Calculated properties

According to CCSD(T)//ωB97X-D3(BJ), the gas-phase dissociation Me2NNH2 → NMe2 + NH2 (parent molecule: 1,1-dimethylhydrazine) (remark: not checked against measurements) has a bond strength (BDE, 0 K) of 2.58 eV.

According to r2SCAN molecular dynamics, a knocked-on oxygen atom in aluminum(III) oxide (corundum structure, bonded to 4 Al, 190-atom cell at 0 K, kicked about 3° off [-1010], 48° from pointing at a bonded neighbour, on a line that passes 0.1 Å from the O atom 2.5 Å ahead, one trajectory after a recoil of 22.6 eV) has an excess potential energy over the defect-free crystal at t = 27.65 fs of 16.54 eV, an excess potential energy over the defect-free crystal at t = 41.48 fs of 17.19 eV, an excess potential energy over the defect-free crystal at t = 64.08 fs of 17.42 eV, an excess potential energy over the defect-free crystal at t = 93.27 fs of 16.30 eV, an excess potential energy over the defect-free crystal at t = 141.24 fs of 15.89 eV and an excess potential energy over the defect-free crystal at t = 208.74 fs of 14.44 eV.